DFT results

crystal; symmetry; case; functional; VBM depth below vacuum [eV]
InTaO4(1 0 0); Cmmm; film 10.1 angstroms in thickness; HSE06; 7.32